Simulation summary

Formula & System & Theory & Remark & Quadrupole coupling C_Q of ⁶⁷Zn [MHz] & Field-gradient asymmetry η \\
\hline
am-InGaZnO4 & Zn atom (bonded to 3 O and 1 H; to 4 O without the defect; 1.57 Å from the defect) at an O vacancy holding one H (charge -1; as H on metal; the missing O was bonded to 2 Ga and 1 Zn; nearest metals Zn at 1.6 Å, Ga at 1.8 Å, Ga at 1.9 Å, Zn at 3.2 Å and In at 3.3 Å) & r²SCAN & such values missed their lab check; a learned potential made the glass; it may ionize in a larger cell; metals trap two of the electrons, and in HSE06 such forms are almost never as stable as charge +1 & 18.0 & 0.51 \\